crystal & case & method & remark & energy measured from the phase-separated perovskites 0.5 SrTiO3 + 0.5 BaTiO3 [meV per formula unit] \\
\hline
SrTiO3–BaTiO3 perovskite superlattice with (110) orientation & repeating sequence of 1 then 1 cation planes, unstressed cell & PBEsol & not checked against measurements & 24.1 \\
Ba-substituted perovskite SrTiO3 (4 Ba on Sr sites per 8 formula units) & single quasirandom atomic arrangement, relaxed to σij = 0 & HSE06 on r2SCAN+rVV10 geometries & not checked against measurements & 22.6 \\